Computed values

amorphous InGaZnO4 with a low mass density of 5.24 g cm⁻³, In atom (bonded to 5 O; 2.70 Å from the defect) at interstitial H (charge -1; as H on metal; nearest metals Ga at 1.6 Å, Ga at 2.5 Å, In at 2.7 Å, Ga at 3.2 Å and Ga at 3.8 Å)
functional: LAK on r²SCAN geometries
remark: such values missed their lab check, which had only other elements; a learned potential made the glass; usually not the lowest form at this charge
quadrupole coupling C_Q of ¹¹⁵In: 136 MHz